Simulation summary

- MgFe2Pd9 (space group P4/mmm, No. 123), neutral Pd antisite on the Mg site (Pd_Mg), 48-atom cell, μi = μi(pure element): MACE-MPA-0 (machine-learned potential) formation energy 1.82 eV
- Co2CuAl2 (space group R-3m), Pt substituting for Co, 1 in 14: r²SCAN+rVV10 density of states within about 0.4 eV of the Fermi level 0.563 states/eV per atom, spin polarisation near the Fermi level -38.92 %, net spin moment of the cell 20.33 μB, largest spin moment on one atom 1.668 μB
- Au3In4 (space group I-43d, No. 220), Ag-for-Au substitution (Ag_Au), 1 in every 12 substituted: r²SCAN (remark: doubtful) density of states within about 0.4 eV of the Fermi level 0.281 states/eV per atom
- orthorhombic BaGe2, K-for-Ba substitution (K_Ba) (9-fold site), 1 in every 16 substituted: PET-OMat-S (machine-learned potential) substitution energy 1.42 eV
- La2OSeF2 (space group R-3m), As substituting for Se, 1 in 6: DD-PBE0 net spin moment of the cell 1 μB
- Ir2Zn2B (space group P4/mbm, No. 127), neutral Ir monovacancy (V_Ir), 40-atom supercell: r²SCAN density of states within about 0.4 eV of the Fermi level 0.299 states/eV per atom
- Mg5Pd4Ni (space group P4/mmm, No. 123): GGA-PBEsol formation energy -0.58 eV/atom
- (110)-oriented Ti2WAl surface (space group Fm-3m, No. 225), d_slab = 11.1 Å: HSE12 calculated band gap 0.00 eV
- SrPtH4 (space group Immm), (001) surface, 7.0 Å film: HSE distance between the film's outermost nuclei 5.970 Å, shortest distance between two atoms 1.633 Å
- FeRh4ZnSnPb (space group I-4m2, No. 119): vdW-DF-cx density of states within about 0.4 eV of the Fermi level 0.678 states/eV per atom, spin polarisation near the Fermi level -55.52 %, largest spin moment on one atom 3.073 μB
- (10-10)-oriented Sc2Co3Ga surface (space group P6_3/mmc, No. 194), d_slab = 12.9 Å: r²SCAN work function 3.54 eV
- ordered HfS1.4Se0.6 (space group Cm, No. 8), nanosheet, 2 ML: HSE06+D3(BJ) electron affinity 4.89 eV
- CsAlTe3 (space group P2_1/c, No. 14): PBEsol+D3 calculated widest gap near the Fermi level 1.175 eV, calculated gap between filled and empty levels 1.175 eV
- (100)-oriented CaCu2GeSe4 surface (space group I-42m, No. 121), d_slab = 6.1 Å: GGA-PBEsol surface energy 0.60 J/m2
- Ti3VC2N2 (space group C2/m, No. 12): PET-OMat-S (machine-learned potential) (remark: without LO-TO splitting) highest zone-center phonon frequency 697 cm-1
- CoNi3GeSi3 (space group Pmm2, No. 25), Ag-for-Ni substitution (Ag_Ni) (10-fold site), 1 in every 12 substituted: GGA-PBEsol substitution energy 2.14 eV
- Cr2AlC (space group R3m, No. 160): r²SCAN+rVV10 density of states within about 0.4 eV of the Fermi level 0.800 states/eV per atom
- beta-BeO: r²SCAN onset of strong absorption (10 per μm) 8.803 eV, reflectance at 589 nm 6.267 %, refractive index at 589 nm 1.668, extinction coefficient at 589 nm 0.000, refractive index at 193 nm 1.795, extinction coefficient at 193 nm 0.000; vs lab value: BeO (hexagonal, P63mc): refractive index = 1.72 (at 589 nm)
- (001)-oriented B20 NiSi surface (space group P2_13, No. 198), d_slab = 8.9 Å: r²SCAN+rVV10 (remark: doubtful: it includes the strain energy of another functional's geometry) surface energy 1.20 J/m2
- SiGeS2Se2 (space group P21): LDA (remark: doubtful: it includes the strain energy of another functional's geometry) formation energy -0.40 eV/atom
- (11-20)-oriented CaCuZnAl surface (space group R3m, No. 160), d_slab = 6.4 Å: HSE calculated band gap 0.00 eV
- FeCoSi (space group Pnma, No. 62): HSE density of states within about 0.4 eV of the Fermi level 0.249 states/eV per atom, spin polarisation near the Fermi level -17.85 %, largest spin moment on one atom 3.026 μB
- (311)-oriented Mn3Pt surface (space group Pm-3m, No. 221), d_slab = 6.5 Å: HSEsol (remark: doubtful: it includes the strain energy of another functional's geometry) surface energy 0.33 J/m2
- SnSi3C (space group R3m, No. 160): r²SCAN lattice constant a 3.715 Å, lattice constant c 46.57 Å
- NbAu2 (space group P6/mmm), Mn substituting for Nb, 1 in 9: r²SCAN lattice constant a 4.662 Å, lattice constant c 2.749 Å, mean distance from the doped site to its 14 nearest neighbours 2.998 Å, change in volume per atom 0.222 %
- In4NPAs2 (space group Pm), Zn substituting for In (site 1 of 4), 1 in 16: GGA-PBEsol substitution energy 0.23 eV
- CaYAgS3 (space group P2_1/m, No. 11): MACE-MPA-0 (machine-learned potential) formation energy -1.55 eV/atom
- Ti2WSi2, (101)-cut slab, slab thickness of about 11 Å, indexed in the ordered cell, Ti atoms nearest the surface replaced with Zr: LDA density of states within about 0.2 eV of the Fermi level 0.529 states/eV per atom
- La2Ir5B4 (space group Fmmm, No. 69): HSE density of states within about 0.4 eV of the Fermi level 0.209 states/eV per atom
- (100)-oriented AgZn2GaS4 surface (space group I-42m, No. 121), d_slab = 11.0 Å: r²SCAN+D4 (remark: doubtful: it includes the strain energy of another functional's geometry) surface energy 0.90 J/m2
- MgNiSi (space group P4/nmm), (100) surface, 7.7 Å film: r²SCAN+rVV10 work function 4.44 eV
- HfTiTe3Se (space group P1, No. 1): rev-vdW-DF2 density of states within about 0.4 eV of the Fermi level 0.427 states/eV per atom